With r²SCAN, we obtain for SrMg3Pt2 in C2/m a calculated band gap including spin-orbit coupling of 0.00 eV.

With r²SCAN, we obtain for hexagonal Ta$_{4}$GaC$_{2}$As in No. 187 a calculated band gap including spin-orbit coupling of 0.00 eV.

With r²SCAN, we obtain for orthorhombic Zr$_{2}$Ir$_{2}$Al in No. 71 a calculated band gap including spin-orbit coupling of 0.00 eV.

With HSE, we obtain for cubic Lu$_{2}$Ta$_{2}$O$_{7}$ in No. 227 a calculated band gap including spin-orbit coupling of 0.00 eV.

Calculations on monoclinic RhAu$_{2}$Zn$_{6}$ in No. 12 with r²SCAN yield a calculated band gap including spin-orbit coupling of 0.00 eV.

With r²SCAN+rVV10, we obtain for Ba2IrInN in P4/mmm a calculated band gap including spin-orbit coupling of 0.00 eV.

Calculations on tetragonal YHfNi$_{2}$ in No. 123 with r²SCAN yield a calculated band gap including spin-orbit coupling of 0.00 eV.

With r²SCAN, we obtain for monoclinic Sr$_{4}$PdAu$_{2}$ in No. 8 a calculated band gap including spin-orbit coupling of 0.00 eV.

With r²SCAN, we obtain for tetragonal LaInSn$_{6}$ in No. 123 a calculated band gap including spin-orbit coupling of 0.00 eV.

With HSE, we obtain for rhombohedral Sc$_{3}$In$_{3}$TiSe$_{8}$ in No. 166 a calculated band gap including spin-orbit coupling of 0.00 eV.

Calculations on hexagonal Zr$_{2}$IrGa$_{3}$ in No. 194 with r²SCAN yield a calculated band gap including spin-orbit coupling of 0.00 eV.

With r²SCAN, we obtain for rhombohedral Na$_{3}$CrNp$_{3}$S$_{8}$ in No. 166 a calculated band gap including spin-orbit coupling of 0.00 eV.